crystal & symmetry & system & method & remark & result \\
\hline
Pd$_{2}$Pt$_{2}$Al$_{3}$Ge & P1, no. 1 & - & PBE & doubtful: it includes the strain energy of another functional's geometry & heat of formation -0.8 eV/atom \\
Fe$_{2}$Ni & Immm, no. 71 & neutral Fe antisite on the Ni site, 27-atom cell & PBEsol & - & average nearest-neighbor outward relaxation at the defect site 0.014 angstrom; largest displacement of a host atom 0.021 angstrom \\